{"compound": "Ca₄In", "space_group": "I4/m, No. 87", "method": "PBEsol", "volume [Å³/atom]": 35.3}